DFT results

According to ωB97M-V/SMD//B3LYP-D4, HF₂⁻ attack on SiH₃-Br in water leading to Si–Br cleavage (1 M etchant, 3 more waters treated explicitly, associative channel) (remark: this method missed its lab check; rough, as its top isn't a saddle) has a maximum Gibbs energy rise from the reactants or any minimum to a later transition state at 25 °C of 23.9 kJ mol⁻¹, a log₁₀(k_TST/s⁻¹) per bond (25 °C, [etchant] = 1 M) of 8.6 and a log10 of the bimolecular Eyring rate constant per bond (L mol⁻¹ s⁻¹, 25 °C, dilute limit) of 8.6.

According to harmonic transition-state theory on rev-vdW-DF2, the reaction Al(CH3CH(CH2)CH3)* → Al* + CH3CH(CH2)CH3* on Al/Cu-terminated θ-CuAl2(101) (remark: this method missed its lab check on barriers) has a base-10 logarithm of the forward reaction rate constant in s⁻¹ at 200 °C of 4.5, a base-10 logarithm of the forward reaction rate constant in s⁻¹ at 300 °C of 5.9, a base-10 logarithm of the forward reaction rate constant in s⁻¹ at 400 °C of 6.9 and a 300 °C reverse rate constant per site at unit coverages, log10(k/s⁻¹) of 6.6.

At the DFT (r2SCAN) level, C_Ga near the SiO₂/GaN polar-face interfaces (3.7 Å from the SiO₂/Ga-face GaN(0001) interface (interface 1), on the GaN side) (remark: one site in one model; the same calculation in HSE06 missed its lab check) shows an ε(+1/0) − E_VBM, GaN of 2.09 eV.

According to PBEsol on HSE06 geometries, Al-site Ag (Ag_Al) in alpha-Al₂O₃ (charge +1, spin 1/2, about C1 symmetry, nucleus: O with 3 Al at 1.83 to 1.94 Å and 1 Ag at 2.07 Å, 2.07 Å from the atom with the most spin) has a ¹⁷O isotropic hyperfine coupling constant of -47.0 MHz, an axial component of the ¹⁷O hyperfine tensor, (A∥ − A_iso)/2 of -35.4 MHz, a ¹⁷O C_Q of -3.79 MHz and a spin density integrated over the atom's Voronoi cell of 0.212 electrons.

According to transition-state theory with Eckart tunneling on ωB97M-V//ωB97X-D3(BJ), the gas-phase abstraction Rh(EtCp)(CO)2 + H → Rh(cyclo[C(CHCH3)CHCHCHCH])(CO)2 + H2 (remark: not checked against measurements) has a log10 k_HPL at 100 °C (k in cm³/molecule/s) of -14.1, a log10 k_HPL at 200 °C (k in cm³/molecule/s) of -13.5, a log10 k_HPL at 300 °C (k in cm³/molecule/s) of -13.0 and a log10 k_HPL at 400 °C (k in cm³/molecule/s) of -12.6.

At the DD-RSH-CAM level, Ca-site Ir (Ir_Ca) in fluorite CaF₂ (remark: this charge state isn't settled) shows a d_min(Ir–F), q = -1 of 2.03 angstrom, a displacement of Ir from the lattice site in charge state -1 of 1.29 angstrom, a d_min(Ir–F), q = -2 of 2.05 angstrom, a displacement of Ir from the lattice site in charge state -2 of 1.28 angstrom, a d_min(Ir–F), q = -3 of 2.05 angstrom and a displacement of Ir from the lattice site in charge state -3 of 1.29 angstrom.

According to r2SCAN with semicore states, an O atom (bonded to 1 In, 2 Ga and 1 Zn at 1.95 to 2.28 Å) in In-Ga-Zn oxide (amorphous, 2:3:1 metal atomic ratio) (melt-quench model no. 4, without defects) (remark: such values missed their lab check; a learned potential made the glass) has a ¹⁷O quadrupole coupling constant (C_Q) of -1.80 MHz.

According to r2SCAN+rVV10, the band of the O-H stretch of hydrogen-bonded OH bonded to La and Si (one mode per cell) at the reacting site after the step La-O-H* + HfCl4 → La-O-HfCl3* + HCl (earlier: LaCp3 binds at O-H and loses Cp as CpH, then H2O replaces the grafted group's Cp with OH, releasing CpH (twice)) on alpha-cristobalite SiO₂ (101) surface carrying 4.9 × 10¹⁴ single silanols/cm² (simulation cell of 1.6 nm²) (remark: such values missed their lab check in r2SCAN+rVV10; the product may have lower forms) has a ν̃_harm of 3111 cm-1 and a harmonic wavenumber after deuteration (H → D) of 2277 cm-1.

At the hybrid DFT (HSE06) level, interstitial carbon near the interfaces of SiO₂ with the two polar faces of 4H-SiC (model 3) (depth 4.9 Å in the amorphous SiO₂ from interface 1 with the Si-face (0001) 4H-SiC, bonds to 1 O and 1 Si when charged +2, to 1 O and 2 Si when charged -1) (remark: one site in one model; this method missed its lab check) shows an isotropic C1̄3 hyperfine coupling of the atom with the most spin at charge state -1 of 44.6 MHz.

At the DFT (r2SCAN) level, bcc Mo Σ5 (310)[001] symmetrical tilt grain boundary with Y impurity (Mo-site substitution at the site of greatest compression, GB area per solute 0.78 nm²) (remark: this method missed its lab check) shows a solute binding energy relative to a substitutional site in bulk Mo, negative if bound of 0.03 eV.

According to transition-state theory on r2SCAN+rVV10, the reaction Si-O + HBr → Si-Br + H-O of one molecule with one Si-O bond in Si₄O₅N₂ with an amorphous structure (one bond selected for low TS and product energies, r = 1.64 Å, CN(attacked Si) = 3 O + 1 N, CN(leaving O) = 2 Si, angle at the leaving atom 94°) (remark: not checked against measurements; a learned potential made the glass; rough, as the saddle's unstable mode wasn't resolved; no tunnelling or back reaction) has a base-10 logarithm of the ZPE-inclusive rate prefactor in s⁻¹ at 25 °C of 11.1, an intrinsic rate constant at 400 °C with the molecule in place at the bond (log10 of the value in s⁻¹) of 9.0, a base-10 logarithm of the per-bond reaction rate in s⁻¹ under equilibrium with the gas phase (p = 1 bar, T = 400 °C) of 4.8, a base-10 logarithm of the ZPE-inclusive rate prefactor in s⁻¹ at 400 °C of 11.6, an intrinsic rate constant at 900 °C with the molecule in place at the bond (log10 of the value in s⁻¹) of 10.2 and a base-10 logarithm of the per-bond reaction rate in s⁻¹ under equilibrium with the gas phase (p = 1 bar, T = 900 °C) of 5.0.

According to HSE06 on r2SCAN geometries, an O atom (bonded to 2 In and 1 Ga; to 2 In and 2 Ga without the defect; 3.07 Å from the defect) at interstitial H (charge -1; as a hydroxyl; nearest metals Ga at 2.4 Å, In at 2.5 Å, In at 2.7 Å, In at 2.7 Å and In at 2.8 Å) in amorphous ternary oxide containing indium and gallium in a mole ratio of 2 to 1 (remark: such values missed their lab check; a learned potential made the glass; metals trap two of the electrons, and in HSE06 such forms are almost never as stable as charge +1) has a ¹⁷O quadrupole coupling constant (C_Q) of 4.25 MHz.